{"compound": "Cd4TeSe2S", "space_group": "I-42m", "system": "(102) surface", "method": "r2SCAN+rVV10", "surface energy γ [J m⁻²]": 0.46}
{"compound": "SmFe2SiC", "space_group": "Cmcm", "method": "r2SCAN", "remark": "4f moments left out", "net magnetization [Bohr magnetons per atom]": 0.00}
{"compound": "rhodium niobium molybdenum oxide RhNb8Mo3O32", "space_group": "P1", "system": "(01-2) surface plane", "method": "r2SCAN", "surface energy γ [J m⁻²]": 0.56}
{"compound": "VBO4", "space_group": "I-4", "method": "r2SCAN+U", "net magnetization [Bohr magnetons per atom]": 0.00}
{"compound": "silver cadmium indium selenide AgCdInSe3", "space_group": "C222_1", "method": "r2SCAN+rVV10", "density ρ [g/cm^3]": 5.68, "energy above the convex hull of competing phases [meV atom⁻¹]": 2, "cohesive energy of the solid [eV/atom]": 3.10}
{"compound": "CdPdAs4O12(11-24) surface", "space_group": "P-31m", "method": "r2SCAN", "surface energy γ [J m⁻²]": 1.04}
{"compound": "Mg2ZnTe3", "space_group": "Cc", "system": "(33-1) surface", "method": "r2SCAN", "surface energy γ [J m⁻²]": 0.36}
{"compound": "calcium palladium germanide Ca2Pd3Ge", "space_group": "R-3m", "method": "r2SCAN", "density ρ [g/cm^3]": 6.99, "energy above the convex hull of competing phases [meV atom⁻¹]": -17, "cohesive energy of the solid [eV/atom]": 4.20, "electronic DOS g(EF) [per eV per atom]": 0.26}